First-principles data

r2SCAN on HSE06 geometries run on m-hafnium(IV) oxide, substitutional Lu impurity at the Hf site complexed with a substitutional Lu impurity at the Hf site, charge -1, spin 1/2, about C1 symmetry, nucleus: Lu with 7 O at 2.15 to 2.32 Å, part of the defect, 2.3 Å from the atom with the most spin (remark: this charge is never the stable one; the isotropic part lacks core polarization) finished: isotropic ¹⁷⁵Lu hyperfine coupling a = -19.0 MHz, axial ¹⁷⁵Lu hyperfine coupling b (A∥ = a + 2b) = 1.50 MHz